DFT results

Crystal & Space group & Case & experiment & Functional & Result \\
\hline
SnRb$_{2}$Br$_{5}$Cl & I4mm, #107 & - & - & DFT (PBE) & enthalpy of formation -1.34 eV per atom \\
tantala & Pmmn, #59 & (010) slab, 19.5 Å thick & Ta2O5 (phase not stated): electron affinity 3.3 eV & AM05 & conduction band minimum below the vacuum level 4.51 eV \\
AlGaCo$_{2}$ & P4/mmm, #123 & (110) slab, 6.0 Å thick & - & DFT (PBEsol) & average nearest-neighbor distance 2.413 angstrom; film thickness (nucleus to nucleus) 4.366 angstrom; shortest nearest-neighbor distance 2.367 angstrom \\
Ge$_{3}$C & R3m, #160 & (11$\bar{2}$0) slab, 7.2 Å thick & - & DFT (PBEsol) & average nearest-neighbor distance 2.089 angstrom; film thickness (nucleus to nucleus) 6.849 angstrom; shortest nearest-neighbor distance 1.927 angstrom \\